r²SCAN run on Zr4MoW3Si4 (C2/m) (remark: doubtful: the cell and its end members may not have kept one structure) finished: energy of mixing from ZrMoSi and ZrWSi in the I4/mmm structure = 0.25 meV/atom
AM05 run on WMoZr₂Si₂ (C2/m) (remark: doubtful: it includes the strain energy of another functional's geometry) finished: energy of mixing from ZrMoSi and ZrWSi in the I4/mmm structure = 0.88 meV/atom